{"formula": "amorphous mixed oxide of indium, gallium and zinc in the atomic proportions 1:3:2", "case": "O atom (bonded to 2 Ga and 1 Zn; 3.41 Å from the defect) at interstitial H (charge -1; as a hydroxyl; nearest metals Zn at 2.2 Å, Ga at 2.5 Å, Ga at 2.7 Å, In at 2.8 Å and Ga at 3.0 Å)", "xc": "LAK on r²SCAN geometries", "remark": "such values missed their lab check; a learned potential made the glass; it may ionize in a larger cell; metals trap two of the electrons, and in HSE06 such forms are almost never as stable as charge +1; includes a lasting rearrangement of the glass", "¹⁷O QCC (C_Q) [MHz]": 4.90}
{"formula": "amorphous mixed oxide of indium, gallium and zinc in the atomic proportions 4:2:3", "case": "O atom (bonded to 4 In; 3.39 Å from the defect) at an O vacancy (charge 0; the missing O was bonded to 3 In and 1 Zn; nearest metals In at 1.7 Å, In at 2.1 Å, Zn at 2.4 Å, In at 2.7 Å and Zn at 3.1 Å)", "xc": "HSE06 on r²SCAN geometries", "remark": "such values missed their lab check; a learned potential made the glass; it may ionize in a larger cell", "¹⁷O QCC (C_Q) [MHz]": 2.85}
{"formula": "amorphous mixed oxide of indium, gallium and zinc in the atomic proportions 2:1:3", "case": "O atom (bonded to 1 In, 1 Ga and 1 Zn; 3.91 Å from the defect) at interstitial H (charge -1; as a hydroxyl; nearest metals Zn at 2.5 Å, Zn at 2.5 Å, Zn at 2.6 Å, In at 2.7 Å and In at 2.7 Å)", "xc": "LAK on r²SCAN geometries", "remark": "such values missed their lab check; a learned potential made the glass; metals trap two of the electrons, and in HSE06 such forms are almost never as stable as charge +1; includes a lasting rearrangement of the glass", "¹⁷O QCC (C_Q) [MHz]": 4.60}
{"formula": "amorphous In2O3", "case": "O atom (bonded to 3 In; 2.98 Å from the defect) at an O vacancy holding two H (charge +2; as one H on metal and a hydroxyl; the missing O was bonded to 4 In; nearest metals In at 2.0 Å, In at 2.1 Å, In at 2.7 Å, In at 2.8 Å and In at 3.8 Å)", "xc": "r2SCAN", "remark": "such values missed their lab check; a learned potential made the glass", "¹⁷O QCC (C_Q) [MHz]": 5.17, "EFG asymmetry parameter η": 0.48}
{"formula": "amorphous InGaZnO4 of low density (4.75 g/cm³)", "case": "O atom (of a hydroxyl; neighbours In at 2.24 Å (which has 6 O), In at 2.25 Å (6 O), In at 2.25 Å (5 O); H at 0.977 Å; 0.98 Å from the defect) at interstitial H (charge +1; as a hydroxyl; nearest metals In at 2.8 Å, In at 2.8 Å, Ga at 2.8 Å, In at 2.9 Å and Ga at 2.9 Å)", "xc": "r2SCAN", "remark": "such values missed their lab check; a learned potential made the glass", "¹⁷O QCC (C_Q) [MHz]": -5.43, "EFG asymmetry parameter η": 0.37}
{"formula": "amorphous mixed oxide of indium, gallium and zinc in the atomic proportions 4:1:1", "case": "O atom (bonded to 2 In and 1 Ga; 3.12 Å from the defect) at interstitial H (charge -1; as a hydroxyl; nearest metals Zn at 2.3 Å, Ga at 2.5 Å, In at 2.5 Å, Zn at 2.7 Å and Ga at 2.8 Å)", "xc": "r2SCAN", "remark": "such values missed their lab check; a learned potential made the glass; it may ionize in a larger cell; metals trap two of the electrons, and in HSE06 such forms are almost never as stable as charge +1", "¹⁷O QCC (C_Q) [MHz]": 3.83, "EFG asymmetry parameter η": 0.58}
{"formula": "amorphous In-Ga-Zn oxide (In:Ga:Zn = 1:3:6)", "case": "O atom (bonded to 1 Ga and 3 Zn; 2.69 Å from the defect) at an O vacancy holding one H (charge +1; as H on metal; the missing O was bonded to 1 In, 2 Ga and 1 Zn; nearest metals Ga at 1.8 Å, Zn at 1.9 Å, In at 2.6 Å, Ga at 2.9 Å and Ga at 3.3 Å)", "xc": "r2SCAN", "remark": "such values missed their lab check; a learned potential made the glass; includes a lasting rearrangement of the glass", "¹⁷O QCC (C_Q) [MHz]": -2.60, "EFG asymmetry parameter η": 0.46}
{"formula": "amorphous mixed oxide of indium, gallium and zinc in the atomic proportions 2:1:1", "case": "O atom (bonded to 1 In, 1 Ga and 1 Zn; 2.71 Å from the defect) at an O vacancy holding two H (charge 0; as two H on metals; the missing O was bonded to 3 In and 1 Zn; nearest metals In at 2.0 Å, In at 2.2 Å, In at 2.3 Å, Zn at 3.1 Å and Ga at 3.6 Å)", "xc": "r2SCAN", "remark": "such values missed their lab check; a learned potential made the glass", "¹⁷O QCC (C_Q) [MHz]": 5.62, "EFG asymmetry parameter η": 0.54}
{"formula": "amorphous Ga-Zn oxide (Ga:Zn = 5:1)", "case": "O atom (bonded to 3 Ga; 3.42 Å from the defect) (the lower in coupling of 2 such) at an O vacancy holding one H (charge +1; as H on metal; the missing O was bonded to 2 Ga and 1 Zn; nearest metals Ga at 1.9 Å, Ga at 2.0 Å, Ga at 3.2 Å, Ga at 3.3 Å and Zn at 3.5 Å)", "xc": "r2SCAN", "remark": "such values missed their lab check; a learned potential made the glass", "¹⁷O QCC (C_Q) [MHz]": 5.41, "EFG asymmetry parameter η": 0.32}
{"formula": "amorphous ternary oxide containing gallium and zinc in a mole ratio of 1 to 1", "case": "O atom (bonded to 1 Ga and 2 Zn; 2.80 Å from the defect) at an O vacancy holding one H (charge +1; as H on metal; the missing O was bonded to 2 Ga and 2 Zn; nearest metals Zn at 1.6 Å, Zn at 1.9 Å, Ga at 3.1 Å, Zn at 3.1 Å and Ga at 3.2 Å)", "xc": "LAK on r²SCAN geometries", "remark": "such values missed their lab check; a learned potential made the glass; includes a lasting rearrangement of the glass", "¹⁷O QCC (C_Q) [MHz]": 5.21}
{"formula": "amorphous mixed oxide of indium, gallium and zinc in the atomic proportions 1:1:2", "case": "O atom (bonded to 2 Ga and 1 Zn at 1.83 to 1.87 Å), sample 2, generated by quenching, no defect introduced", "xc": "HSE06 on r²SCAN geometries", "remark": "such values missed their lab check; a learned potential made the glass", "¹⁷O QCC (C_Q) [MHz]": 5.57}
{"formula": "amorphous ternary oxide containing indium and gallium in a mole ratio of 2 to 1", "case": "O atom (bonded to 2 In and 1 Ga; 2.65 Å from the defect) at an O vacancy holding one H (charge +1; as H on metal; the missing O was bonded to 3 In and 1 Ga; nearest metals In at 2.1 Å, Ga at 2.1 Å, In at 2.4 Å, In at 2.6 Å and In at 3.3 Å)", "xc": "LAK on r²SCAN geometries", "remark": "such values missed their lab check; a learned potential made the glass", "¹⁷O QCC (C_Q) [MHz]": 3.36}
{"formula": "amorphous mixed oxide of indium, gallium and zinc in the atomic proportions 2:1:2", "case": "O atom (bonded to 1 In and 2 Zn; 3.94 Å from the defect) at an O vacancy (charge 0; the missing O was bonded to 1 In, 1 Ga and 1 Zn; nearest metals Ga at 1.5 Å, Zn at 1.6 Å, In at 2.2 Å, Zn at 3.3 Å and Zn at 3.4 Å)", "xc": "HSE06 on r²SCAN geometries", "remark": "such values missed their lab check; a learned potential made the glass", "¹⁷O QCC (C_Q) [MHz]": 3.99}
{"formula": "amorphous mixed oxide of indium, gallium and zinc in the atomic proportions 10:1:1", "case": "O atom (bonded to 4 In; 3.55 Å from the defect) at an O vacancy holding one H (charge -1; as H on metal; the missing O was bonded to 3 In; nearest metals Ga at 1.6 Å, In at 2.1 Å, In at 2.1 Å, In at 2.2 Å and In at 3.9 Å)", "xc": "r2SCAN", "remark": "such values missed their lab check; a learned potential made the glass; it may ionize in a larger cell; metals trap two of the electrons, and in HSE06 such forms are almost never as stable as charge +1", "¹⁷O QCC (C_Q) [MHz]": 2.51, "EFG asymmetry parameter η": 0.23}
{"formula": "amorphous In-Ga-Zn oxide (In:Ga:Zn = 1:4:1)", "case": "O atom (neighbours Ga at 1.86 Å (which has 4 O), Ga at 2.02 Å (6 O), Ga at 2.13 Å (5 O), Ga at 2.20 Å (4 O); 2.82 Å from the defect) at an O vacancy holding two H (charge 0; as two H on metals; the missing O was bonded to 1 In and 2 Ga; nearest metals Ga at 2.1 Å, Ga at 2.4 Å, In at 2.5 Å, Ga at 2.9 Å and Ga at 3.3 Å)", "xc": "r2SCAN", "remark": "such values missed their lab check; a learned potential made the glass; the sign means little, as η is near 1", "¹⁷O QCC (C_Q) [MHz]": -3.43, "EFG asymmetry parameter η": 0.99}
{"formula": "amorphous mixed oxide of indium, gallium and zinc in the atomic proportions 2:2:1", "case": "O atom (bonded to 2 In and 1 Ga at 1.90 to 2.11 Å), sample 4, generated by quenching, no defect introduced", "xc": "r2SCAN", "remark": "such values missed their lab check; a learned potential made the glass", "¹⁷O QCC (C_Q) [MHz]": 4.97, "EFG asymmetry parameter η": 0.51}
{"formula": "amorphous In-Ga-Zn oxide (In:Ga:Zn = 3:2:1)", "case": "O atom (bonded to 2 In and 2 Zn; to 2 In and 1 Zn without the defect; 2.56 Å from the defect) at interstitial H (charge -1; as H on metal; nearest metals In at 1.9 Å, In at 2.0 Å, Ga at 2.8 Å, Ga at 3.0 Å and In at 3.5 Å)", "xc": "LAK on r²SCAN geometries", "remark": "such values missed their lab check; a learned potential made the glass; the structure isn't a minimum in HSE06; usually not the lowest form at this charge", "¹⁷O QCC (C_Q) [MHz]": -2.21}
{"formula": "amorphous ternary oxide containing indium and zinc in a mole ratio of 1 to 5", "case": "O atom (neighbours Zn at 2.03 Å (which has 3 O), Zn at 2.03 Å (5 O), Zn at 2.05 Å (4 O), Zn at 2.10 Å (4 O), Zn at 2.23 Å (5 O); 2.54 Å from the defect) at interstitial H (charge -1; as H on metal; nearest metals Zn at 1.6 Å, Zn at 1.7 Å, Zn at 2.4 Å, Zn at 2.6 Å and Zn at 3.1 Å)", "xc": "r2SCAN", "remark": "such values missed their lab check; a learned potential made the glass; usually not the lowest form at this charge", "¹⁷O QCC (C_Q) [MHz]": 2.51, "EFG asymmetry parameter η": 0.68}
{"formula": "amorphous ternary oxide containing indium and gallium in a mole ratio of 3 to 1", "case": "O atom (bonded to 4 In; 2.83 Å from the defect) at an O vacancy (charge 0; the missing O was bonded to 3 In and 1 Ga; nearest metals Ga at 1.6 Å, In at 1.9 Å, In at 2.4 Å, In at 2.5 Å and In at 3.7 Å)", "xc": "HSE06 on r²SCAN geometries", "remark": "such values missed their lab check; a learned potential made the glass", "¹⁷O QCC (C_Q) [MHz]": -3.11}
{"formula": "amorphous form of Ga2O3", "case": "O atom (bonded to 3 Ga at 1.81 to 1.99 Å), sample 3, generated by quenching, no defect introduced", "xc": "HSE06 on r²SCAN geometries", "remark": "such values missed their lab check; a learned potential made the glass", "¹⁷O QCC (C_Q) [MHz]": 6.80}
{"formula": "amorphous ternary oxide containing indium and gallium in a mole ratio of 1 to 2", "case": "O atom (bonded to 3 Ga; 2.87 Å from the defect) (the higher in coupling of 2 such) at an O vacancy (charge 0; the missing O was bonded to 2 In and 1 Ga; nearest metals Ga at 1.6 Å, In at 1.9 Å, In at 2.4 Å, Ga at 3.0 Å and Ga at 3.4 Å)", "xc": "r2SCAN", "remark": "such values missed their lab check; a learned potential made the glass", "¹⁷O QCC (C_Q) [MHz]": 6.38, "EFG asymmetry parameter η": 0.12}
{"formula": "amorphous ternary oxide containing indium and gallium in a mole ratio of 1 to 1", "case": "O atom (of a hydroxyl; neighbours In at 2.13 Å (which has 5 O), In at 2.26 Å (6 O), In at 2.56 Å (6 O); H at 0.979 Å; 0.98 Å from the defect) at interstitial H (charge -1; as a hydroxyl; nearest metals In at 2.7 Å, In at 2.7 Å, Ga at 2.9 Å, In at 3.0 Å and In at 3.0 Å)", "xc": "HSE06 on r²SCAN geometries", "remark": "such values missed their lab check; a learned potential made the glass; metals trap two of the electrons, and in HSE06 such forms are almost never as stable as charge +1", "¹⁷O QCC (C_Q) [MHz]": -5.27, "EFG asymmetry parameter η": 0.52}
{"formula": "amorphous mixed oxide of indium, gallium and zinc in the atomic proportions 3:1:2", "case": "O atom (bonded to 1 In and 3 Zn; 3.30 Å from the defect) at an O vacancy holding one H (charge -1; as H on metal; the missing O was bonded to 3 In; nearest metals In at 1.5 Å, In at 2.2 Å, Ga at 2.5 Å, In at 2.7 Å and In at 3.5 Å)", "xc": "HSE06 on r²SCAN geometries", "remark": "such values missed their lab check; a learned potential made the glass; it may ionize in a larger cell; metals trap two of the electrons, and in HSE06 such forms are almost never as stable as charge +1; includes a lasting rearrangement of the glass", "¹⁷O QCC (C_Q) [MHz]": 2.27}